First-principles data

Formula; System; Functional; Remark; Result
two H at a single O vacancy site in amorphous In Ga oxide with In and Ga in the atomic ratio 1:1; avg. over sites; HSE06 (relaxed in HSE06); "a learned potential made the glass; not checked against measurements"; "smallest single-jump barrier from two H on metal atoms to one on a metal and one in an OH group in the 0 charge state 1.35 eV; minimum one-step diffusion barrier for H hopping between metal neighbors in the 0 charge state 1.18 eV"
an O vacancy holding one H in amorphous In-Ga-Zn oxide (In:Ga:Zn = 1:3:2); mean over sites; DD-PBE0; "a learned potential made the glass; not checked against measurements"; "minimum one-step migration barrier of H from a metal cation to a lattice oxygen, giving OH, in the +1 charge state 1.33 eV; minimum one-step diffusion barrier for H hopping between metal neighbors in the +1 charge state 1.76 eV"
H_i in amorphous InGaZnO4 generated with a cooling rate of 3 K/ps; avg. over sites; HISS; "a learned potential made the glass; not checked against measurements; only 11 of 32 sites gave a value; in r2SCAN it would probably ionise first at some sites; a larger cell would probably lower r2SCAN's barrier at most sites"; minimum one-step migration barrier of H from a metal cation to a lattice oxygen, giving OH, in the -1 charge state 1.34 eV
H at an interstitial site in amorphous In-Ga oxide (In:Ga = 1:5 at. ratio); avg. over sites; DD-PBE0; "a learned potential made the glass; not checked against measurements"; lowest barrier for a single proton hop to another O in the +1 charge state 0.83 eV
H at an interstitial site in amorphous In-Ga oxide (In:Ga = 3:1 at. ratio); avg. over sites; HSE06 (relaxed in HSE06); "a learned potential made the glass; not checked against measurements; in r2SCAN it would probably ionise first at some sites"; minimum one-step diffusion barrier for H hopping between metal neighbors in the -1 charge state 0.76 eV
intact H2 molecule in the interstitial space of amorphous In–Ga–Zn oxide (In/Ga/Zn = 5/1/3); mean over sites beside voids; HSE06 hybrid DFT; "a learned potential made the glass; not checked against measurements"; "minimum activation energy for one-step splitting of H2 into one metal-bonded H and one OH group at charge 0 0.43 eV; lowest single-hop diffusion barrier for H2 (q = 0) 1.21 eV"
H interstitial in amorphous In-Ga-Zn-O (In:Ga:Zn = 1:3:6); avg. over sites; r2SCAN meta-GGA; "a learned potential made the glass; not checked against measurements"; lowest barrier for a single proton hop to another O in the +1 charge state 0.68 eV
H interstitial in amorphous In-Ga-Zn-O (In:Ga:Zn = 4:2:3); avg. over sites; r2SCAN meta-GGA; "a learned potential made the glass; not checked against measurements; in r2SCAN it would probably ionise first at some sites"; minimum one-step diffusion barrier for H hopping between metal neighbors in the -1 charge state 0.75 eV
O vacancy holding one H in amorphous Ga-Zn oxide (Ga:Zn = 1:5); avg. over sites; HSE06 (relaxed in HSE06); "a learned potential made the glass; not checked against measurements"; "minimum one-step migration barrier of H from a metal cation to a lattice oxygen, giving OH, in the +1 charge state 1.36 eV; minimum one-step diffusion barrier for H hopping between metal neighbors in the +1 charge state 1.51 eV"
an O vacancy in amorphous In-Ga-Zn oxide (In:Ga:Zn = 1:4:1); mean over sites; DD-PBE0; "a learned potential made the glass; not checked against measurements; in r2SCAN it would probably ionise first at most sites; a larger cell would probably lower r2SCAN's barrier at most sites"; smallest single-jump barrier for the vacancy to move, charge 0 2.12 eV
an O vacancy in amorphous In-Ga-Zn oxide (In:Ga:Zn = 3:1:2); mean over sites; HSE06 (relaxed in HSE06); "a learned potential made the glass; not checked against measurements"; smallest single-jump barrier for the vacancy to move, charge +2 0.62 eV
H interstitial in amorphous In-Ga-Zn-O (In:Ga:Zn = 4:1:1); 6-site average, hydroxyl O surrounded by 2 In and 1 Zn; HSE06 hybrid DFT; "a learned potential made the glass; not checked against measurements"; lowest barrier for a single proton hop to another O in the +1 charge state 0.67 eV
interstitial H in amorphous In-Ga-Zn oxide (In:Ga:Zn = 1:2:1); mean over sites; DD-PBE0; "a learned potential made the glass; not checked against measurements"; lowest barrier for a single proton hop to another O in the +1 charge state 0.81 eV
H interstitial in amorphous In-Ga-Zn-O (In:Ga:Zn = 2:1:3); mean over 5 sites with 3 Zn around the hydroxyl's O; HSE06 hybrid DFT; "a learned potential made the glass; not checked against measurements"; lowest barrier for a single proton hop to another O in the +1 charge state 0.54 eV
O-vacancy defect in an a-In-Ga-O film composition of In:Ga = 1:2 (atomic); avg. over sites; HISS; "a learned potential made the glass; not checked against measurements"; smallest single-jump barrier for the vacancy to move, charge +2 0.79 eV
H at an interstitial site in amorphous Ga-Zn oxide (Ga:Zn = 5:1 at. ratio); avg. over sites; HSE06 (relaxed in HSE06); "a learned potential made the glass; not checked against measurements"; "lowest barrier for a single proton hop to another O in the +1 charge state 0.70 eV; minimum one-step diffusion barrier for H hopping between metal neighbors in the -1 charge state 0.81 eV; minimum one-step migration barrier of H from a metal cation to a lattice oxygen, giving OH, in the -1 charge state 1.30 eV"